| Crystal | Space group | System | Functional | Result | lab value |
|---|---|---|---|---|---|
| B2 GdRh (221) | - | - | r²SCAN | work function 3.06 eV | - |
| orthorhombic Ba2PdSn6 (113) | Amm2 | - | r²SCAN | surface energy 0.52 J/m² | - |
| CuCdAuSiTe4 | I-4 | (103) surface | r2SCAN+rVV10 | surface energy 0.41 J/m² | - |
| Zn5Se4S | I-4 | (312) surface | r²SCAN | surface energy 0.45 J/m² | - |
| tetragonal Y2CdGe2 | P4/mbm | - | r2SCAN with the coupling to phonons | Sommerfeld coefficient γ in r2SCAN 4.13 mJ/(mol K²) | - |
| tetragonal YbSe2 | P4/nmm | - | HSE06 | calculated band gap 0.00 eV | - |
| monoclinic NbCl4 | C2/m | - | Slack's formula on r2SCAN+rVV10's elastic constants | lattice thermal conductivity at 300 K by Slack's formula 0.941 W/(m K) | - |
| MgTe2O5 | Pbcn | - | r²SCAN | shear modulus 40 GPa; Young's modulus 99 GPa | - |
| MnFe14Al | Cmmm | (100) surface | r²SCAN | surface energy 2.23 J/m² | - |
| rhombohedral BSe | R-3m | - | G0W0 from r2SCAN (with r2SCAN's spin-orbit coupling added) | calculated least direct gap by G0W0 with spin-orbit coupling 4.35 eV; calculated excess of the least direct gap over the band gap by G0W0 with spin-orbit coupling 1.25 eV | - |
| B8 MgTe | - | - | HSEsol | formation energy -1.01 eV per atom | MgTe (phase not stated): formation enthalpy = -209.3 kJ/mol (298.15 K) |
| hexagonal Zr5InBi3 | P6_3/mcm | - | r2SCAN+rVV10 | width of the hyperbolic range of photon energy 0.00 eV; chroma C* 6; lightness L* 76; redness a* 4; yellowness b* 5; least plasma energy over polarisations 2.19 eV | - |